| Formula | Case | Theory | Remark | r(C-H) [Å] | r(C-O) [Å] | Height relative to the topmost heavy atom of the surface before adsorption [Å] |
|---|---|---|---|---|---|---|
| α-cristobalite SiO2(101) with 4.9 single silanols per nm² | C atom (in C3H9O3Si; bonded to 3 H and O) of the adsorbed product of the step O-SiMe3* + O3 → O-SiMe2(OOOMe)* (earlier: SiMe3(NMe2) binds at O-H and loses NMe2 as HNMe2), coverage 0.61 per nm² | r²SCAN+rVV10 | the product may have lower forms | 1.09 | 1.43 | 1.8 |